Computed values

NaNi6In13 (space group I-4m2)
functional: r2SCAN
formation energy: -0.15 eV/atom

Na2TiO3 (space group Cc, No. 9)
functional: r2SCAN
density: 2.68 g/cm³
energy above competing phases: 74 meV/atom
cohesive energy: 5.15 eV/atom
expt.: Na2TiO3 (phase not stated): density 3.19 g/cm³

SrFeN2 (space group P-1, No. 2)
functional: r2SCAN+rVV10
net magnetic moment: 0.00 μB/atom

Li2CaSiS4 (space group I-42m, No. 121)
functional: HSE06
net magnetic moment: 0.00 μB/atom

Cu14MgO16 (space group P-1, No. 2)
functional: r2SCAN+U+rVV10
largest atomic moment: 0.65 μB
magnetisation: 0.00 T
lead of parallel spins over the best other order: -40 meV per magnetic atom

Li2FeO2 (space group C2/m, No. 12)
functional: HSE06
volume: 8.9 Å³/atom

Ti5AlSb3 (space group Pnma, No. 62)
functional: r2SCAN
density: 6.20 g/cm³
energy above competing phases: 33 meV/atom
cohesive energy: 4.38 eV/atom
states at Fermi level: 0.44 per eV per atom

Zn2BeS3 (space group Cmc2_1, No. 36)
functional: r2SCAN
density: 3.67 g/cm³
energy above competing phases: 37 meV/atom
cohesive energy: 3.63 eV/atom

anatase-type ZrO2 (100) surface
functional: r2SCAN
surface energy: 1.07 J/m2
expt.: ZrO2 (monoclinic, P21/c): mean surface energy 1.9 J/m² (surface enthalpy, derived from experimental data)

MnFeAl2 (space group I4/mmm), (100) surface
functional: r2SCAN
surface energy: 1.85 J/m2

CaReO4 (space group I4_1/a, No. 88)
functional: r2SCAN
net magnetic moment: 0.00 μB/atom

Ba6Ta5O18 (space group R-3m, No. 166)
functional: r2SCAN
net magnetic moment: 0.00 μB/atom

SbS2 (space group C2/m, No. 12)
functional: r2SCAN+rVV10
volume: 23.9 Å³/atom

GaAl2GeSiAs3 (space group R3m)
functional: r2SCAN
density: 4.14 g/cm³
energy above competing phases: 39 meV/atom
cohesive energy: 3.78 eV/atom

Sc3Mo2Si3 (space group P6_3/mcm, No. 193)
functional: r2SCAN
density: 5.07 g/cm³
energy above competing phases: 21 meV/atom
cohesive energy: 5.37 eV/atom
states at Fermi level: 0.46 per eV per atom

orthorhombic K3SbS4
functional: r2SCAN+rVV10
shear modulus: 5 GPa
Young's modulus: 14 GPa